At the HSE06-D3(BJ)//r2SCAN+rVV10 level, the reaction La-O-H* + SiH3(NiPr2) → La-O-SiH3* + HNiPr2 (next cycle's ligand exchange; following O-H* + LaCp3 → O-La(C5H5)2* + CpH and then O-La(C5H5)2* + H2O → O-La(C5H5)(OH)* + CpH and then O-La(C5H5)(OH)* + H2O → O-La(OH)2* + CpH; the grafted La is bonded to two O and two OH of the surface) on α-cristobalite SiO2(101) with 4.9 single silanols per nm² (1.63 nm² cell) (remark: r2SCAN+rVV10 missed its lab check on barriers; the reference surface relaxed to a lower form; the saddle may be that of another motion; the starting fragment isn't quite the equation's) shows an activation energy, greatest rise from a minimum to a saddle point of 0.15 eV, an energy of the activated complex with the isolated reactants taken as zero of -1.02 eV, a ΔE‡_rev (adsorbed products → TS) of 0.33 eV and an overall barrier for reaction and desorption, taken as the largest uphill energy difference from any earlier to any later state of 0.83 eV.